Crystal	Space group	System	Method	Nuclear quadrupole coupling constant (NQCC) of gallium-69 [MHz]	net unpaired spin inside the atomic Voronoi polyhedron [electrons]
wurtzite gallium mononitride	P63mc, No. 186	manganese–silicon complex (Mn_Ga–Si_Ga), charge +1, spin 2, about Cs symmetry, nucleus: Ga with 4 N at 1.93 to 2.01 Å, 3.13 Å from the atom with the most spin, mean of 2 alike	r²SCAN on HSE06 geometries	13.7	0.005